Compound & Space group & System & experiment & Theory & Remark & Result \\
\hline
La5Ta2O12 & C2/m & - & - & DFT (r2SCAN) & - & resultant moment per magnetic site with spin orientations relaxed 0.00 μB \\
Ba2Sb & I4/mmm & temperature: melting, phases: both & - & ab initio molecular dynamics (r2SCAN, at a learned potential's melting point) & - & solid-phase volume Vs at the calculated Tm (AIMD) 46.57 Å³/atom \\
PbSnTe2 & P4/mmm & - & - & hybrid DFT (HSE06) & without spin-orbit coupling & computed energy band gap 0.28 eV \\
Re4Ir5B & P-6m2 & - & - & DFT (r2SCAN) & - & net spin moment 0.00 μB/atom \\
Ni3TiTe5 & P21/m & - & - & r2SCAN+rVV10 & - & formation energy -0.36 eV per atom \\
Cd3Ni2Mn3O8 & C222 & - & - & r2SCAN+U & the magnetic order is undecided & max. atomic moment 4.23 μB; saturation magnetic polarisation Js 0.32 T; energetic preference for ferromagnetism over the lowest-lying alternative ordering -44 meV per magnetic atom \\
La3MnN5 & I4/mcm & double counting: fixed, bands: pbesol, kelvin: 600 & - & PBEsol+DMFT at 600 K with a fixed double counting & - & DMFT magnetic-ion character of the band-edge states (lesser of the two edge values, 0 if there is no gap or a broad band defines it) 0.00 % \\
BaMg2In2N4 & P63/mmc & - & - & DFT (r2SCAN) & - & computed energy band gap 1.18 eV \\
BeIn2Si5S12 & P1 & - & - & DFT (r2SCAN) & - & formation energy -0.73 eV per atom \\
YScO2 & R-3m & - & - & DFT (r2SCAN) & - & formation energy -3.07 eV per atom \\
CsRbZnSn & Ama2 & - & - & DFT (r2SCAN) & - & net spin moment 0.00 μB/atom \\
HfSbPS6 & P6322 & - & - & r2SCAN+rVV10 & - & formation energy -0.59 eV per atom \\
TiV3Pd8 & Pmmm & - & - & DFT (r2SCAN) & - & net spin moment 0.00 μB/atom \\
LiMoO2 & I41/amd & - & - & r2SCAN+U & - & resultant moment per magnetic site with spin orientations relaxed 0.00 μB \\
Cu3NiO5 & P-1 & - & - & r2SCAN+U & - & max. atomic moment 1.40 μB; saturation magnetic polarisation Js 0.00 T; magnitude of the spin polarisation of the Fermi-level density of states 0.00 %; energetic preference for ferromagnetism over the lowest-lying alternative ordering -23 meV per magnetic atom \\
YAu3S3 & R-3 & - & - & r2SCAN+rVV10 & - & net spin moment 0.00 μB/atom \\
SrTaSO7 & P-1 & - & - & DFT (r2SCAN) & - & max. atomic moment 0.56 μB; saturation magnetic polarisation Js 0.00 T; energetic preference for ferromagnetism over the lowest-lying alternative ordering -9 meV per magnetic atom \\
Co2IrO4 & Pmn21 & - & - & r2SCAN+U & - & net spin moment 0.00 μB/atom \\
(100)-oriented Nb4WMo2Bi surface & Pmmm & - & - & DFT (r2SCAN) & - & γ_surf 1.94 J m⁻² \\
(0001)-oriented Na3CaY3Te7 surface & R3m & - & - & r2SCAN+rVV10 & may be polar & γ_surf 0.50 J m⁻² \\
CaVO3F & P4/nmm & - & - & DFT (r2SCAN) & - & net spin moment 0.00 μB/atom \\
Sr2LaTaO6 & P21/c & - & - & the RPA on formation and cohesion (on r2SCAN's orbitals) & - & RPA energy of formation ΔEf -3.34 eV per atom \\
SnWSe5 & Pca21 & - & - & r2SCAN+rVV10 & - & mean atomic volume 27.9 Å³/atom \\
Sr2FeGaAsO3 & P4/nmm & - & - & DFT (PBEsol) & - & max. atomic moment 1.06 μB; saturation magnetic polarisation Js 0.00 T; magnitude of the spin polarisation of the Fermi-level density of states 0.00 %; energetic preference for ferromagnetism over the lowest-lying alternative ordering -24 meV per magnetic atom \\
(100)-oriented BiMn3O6 surface & P-1 & - & - & DFT (r2SCAN) & - & γ_surf 0.68 J m⁻² \\
Ba2CaRuSb3 & P-1 & - & - & DFT (r2SCAN) & - & crystal density 5.36 g/cc; decomposition energy ΔEd (compound minus competing phases) 101 meV atom⁻¹; cohesion energy 3.80 eV per atom; DOS(EF) 0.18 per eV per atom \\
NaMgTiTaO6 & R3 & - & - & DFT (PBEsol) & - & B0 153 GPa \\
LaCuSiTe4 & Cc & - & - & r2SCAN+rVV10 & - & net spin moment 0.00 μB/atom \\
Cu5MnRh6O13 & P-6m2 & - & - & r2SCAN+U, by a search for non-collinear orders & - & total magnetic moment allowing for noncollinear order 0.00 μB per formula unit \\
ZnWO3 & Fddd & - & - & hybrid DFT (HSE06) & - & mean atomic volume 11.7 Å³/atom \\
LaTiO3 (lanthanum titanium trioxide) & R-3c & - & LaTiO3 (orthorhombic distorted perovskite, Pnma): ordered moment 0.45 μB (for Ti) & r2SCAN+U & - & max. atomic moment 0.64 μB; energetic preference for ferromagnetism over the lowest-lying alternative ordering -8 meV per magnetic atom \\
Ba2Co2O5 & Pnma & - & - & r2SCAN+U & - & crystal density 5.97 g/cc \\